crystal  system  functional  remark  result  experiment
TiN(111), with a full layer of O in the places of the next N, after adsorbing 6.5 Cl per nm²  surface area of 0.93 nm² per cell  r2SCAN+rVV10  a rebuilt layer, which a real surface needn't reach  mean Bader charge before the modification (lifted surface Ti bonded to 1 Cl of the added atoms) 2.09 e; mean Bader charge after the modification (lifted surface Ti bonded to 1 Cl of the added atoms) 2.21 e; mean length of the intact back bonds to O before the modification (lifted surface Ti bonded to 1 Cl of the added atoms) 1.957 Å; mean length of the intact back bonds to O after the modification (lifted surface Ti bonded to 1 Cl of the added atoms) 1.838 Å  -
c-Si  H on a lattice site (HSi)  HSE  not converged with the cell's size; this method missed its lab check  transition level above valence band (+1/0) 0.28 eV; transition level below conduction band (+1/0) 0.87 eV  Si (Fd-3m): defect level below the conduction band 0.2 eV (for H, donor, bond-centred site, approximate), defect level below the conduction band 0.16 eV (for H, donor, DLTS)
O-vacancy defect near the interface between Al₂O₃ and GaN(0001)  2.9 Å inside the a-Al₂O₃ layer, measured from interface 2 with the N-face (0001̄) of GaN, site bonded to 3 Al atoms  HSE  one site in one model; a metastable level; includes a wider rearrangement of the stack; a lower structure may be missing; this method missed its lab check; includes rebonding  mass-weighted displacement ΔQ between the charge states (+2/+1) 16.8 amu^½ Å  -
α-cristobalite SiO2(101) with 4.9 single silanols per nm²  reaction O-SiHCl2* + H → O-SiHCl* + HCl (ligand's removal by a hydrogen atom; following O-H* + SiHCl3 → O-SiHCl2* + HCl; the grafted Si is bonded to one O of the surface), 1.63 nm² cell  HSE06-D3(BJ)//r2SCAN+rVV10 with a ωB97M-V cluster correction  not checked against measurements; no other adsorption site was searched  adsorption energy before reaction (negative if bound) 0.00 eV  -